DFT results

r2SCAN on r2SCAN+rVV10 geometries run on bare (010) β-Ga2O3, surface Ga atom (bonded to 3 O, and to N of the adsorbate; 0.2 Å below the adsorbate-free surface's top heavy atom) beside reacted trisilylamine (split into H8NSi3 (on Ga and O) and H (on Ga)), surface coverage 0.73 nm⁻² (remark: the surface is metastable, as it has a lower form; other products may be lower) finished: atoms-in-molecules (AIM) charge on Ga in the ground state = 1.82 e, q_Bader(Ga) with the core hole (hole charge included) = 2.21 e
r2SCAN meta-GGA run on zinc-blende GaAs (F-43m), interstitial Au, charge +1 finished: mean Bader charge on 3 Ga atoms at 3.7 Å from the defect centre = 0.67 e, atoms-in-molecules (AIM) charge of one arsenic atom 4.7 Å from the defect's center = -0.63 e